[PET-OMAD-S (machine-learned potential)] RbKHgSb in No. 216: ΔE (vs. P-6m2 phase) = 48.48 meV atom⁻¹